We ran PBE on RbLiEu2F6 [P4/nmm] and found that its formation energy is -3.37 eV/atom.

When thallium copper niobium sulfide (Tl2CuNbS4) [Fddd, No. 70] is calculated with r2SCAN+rVV10, the mass that the first step takes up as O2 is 2.5 %.

When cesium lead manganese fluoride (Cs2PbMnF6) [Fm-3m, No. 225] is calculated with r2SCAN+U, the net magnetic moment is 0.00 μB/atom.

We ran r2SCAN+rVV10 on KBaGdWO6 [F-43m, No. 216] and found that its formation energy is -3.00 eV/atom.

When K2SnGeF6 [R3, No. 146] is calculated with rev-vdW-DF2, the density is 3.31 g/cm³ and the energy above competing phases is 39 meV/atom.

We ran PBE on LiLaSnTe [P4/nmm] and found that its volume is 27.2 Å³/atom.

When cesium silver manganese chloride (Cs2AgMnCl6) [P4/mmm, No. 123] is calculated with r2SCAN+U+rVV10, the largest atomic moment is 4.19 μB, the magnetisation is 0.18 T, the size of the spin polarisation at Fermi level is 58 % and the lead of parallel spins over the best other order is 21 meV per magnetic atom.

When manganese titanium nitride (MnTiN2) [P4/mmm, No. 123] is calculated with r2SCAN, the formation energy is -1.27 eV/atom.

When silver nickel chloride (AgNiCl3) [R-3c, No. 167] is calculated with r2SCAN+rVV10, the largest atomic moment is 1.54 μB, the magnetisation is 0.00 T and the lead of parallel spins over the best other order is -118 meV per magnetic atom.

We ran HSE06 on gallium oxide (GaO) [P2_1/m, No. 11] and found that its net magnetic moment is 0.00 μB/atom.

When HoScS3 [R32] is calculated with r2SCAN+rVV10 (remark: 4f moments left out), the net magnetic moment is 0.00 μB/atom.

We ran r2SCAN on intermetallic SrAl2 [Imma, No. 74] and found that its density is 3.12 g/cm³, its energy above competing phases is -9 meV/atom, its cohesive energy is 3.29 eV/atom and its states at Fermi level is 0.17 per eV per atom. As measured, it has a density of 3.12 g/cm³ (orthorhombic).

When Tl2HgGeTe4 [I-42m, No. 121] is calculated with AFQMC on cohesion (against r2SCAN+rVV10), the correction by AFQMC to the cohesive energy is -0.10 eV per atom.

We ran r2SCAN on titanium tin antimonide (Ti2SnSb) [P-6m2, No. 187] and found that its formation energy is -0.37 eV/atom.

When MnPdTe [F-43m] is calculated with r2SCAN+rVV10, the largest atomic moment is 4.34 μB, the magnetisation is 0.00 T, the size of the spin polarisation at Fermi level is 0.0 % and the lead of parallel spins over the best other order is -16 meV per magnetic atom.

We ran r2SCAN on MnFe2SiN4 [P2221] and found that its formation energy is -0.55 eV/atom.

We ran r2SCAN+rVV10 on spinel MnFe2O4 and found that its largest atomic moment is 3.86 μB, its magnetisation is 0.78 T, its size of the spin polarisation at Fermi level is 100 % and its lead of parallel spins over the best other order is -299 meV per magnetic atom. In the lab, MnFe2O4 (Fd-3m) shows an ordered moment of 4.6 μB (spinel, powder, for Mn, 4.2 K, mean over tetrahedral A site, about 81% Mn, rest Fe, neutron diffraction) and a saturation magnetisation of 0.52 T (298 K).

We ran r2SCAN on Fe2RuAl6 [C222] and found that its net magnetic moment is 0.00 μB/atom.

We ran HSE06 on lutetium copper sulfide (LuCu5S4) [Pmc2_1, No. 26] and found that its theoretical band gap is 1.92 eV.

When intermetallic Ti6GaSn [P-3m1, No. 164] is calculated with PBE, the density is 5.73 g/cm³, the energy above competing phases is 10 meV/atom, the cohesive energy is 4.99 eV/atom and the states at Fermi level is 0.70 per eV per atom.

We ran r2SCAN+rVV10 on InSbSe3 [Pnma, No. 62] and found that its net magnetic moment is 0.00 μB/atom.

We ran PBE on RbOH [P21/c] and found that its formation energy is -1.28 eV/atom. In the lab, RbOH (P21/m) shows a formation enthalpy of -418.2 kJ/mol (298.15 K).

When AgRhP2S6 [P-31c, No. 163] is calculated with r2SCAN+rVV10, the theoretical least direct gap is 0.98 eV.

We ran r2SCAN on Ra5Bi2O9Cl2 [R-3m, No. 166] and found that its density is 6.94 g/cm³, its energy above competing phases is 7 meV/atom and its cohesive energy is 4.41 eV/atom.